Simulation summary

1. germanium monophosphide in R-3m, freestanding sheet, layer count 3: rVV10 WF 5.05 eV
2. Cs2SnBr2Cl4 in I4/mmm, Br-site Te, 1 out of 8: PET-OMat-S (machine-learned potential) substitution energy E_sub 2.54 eV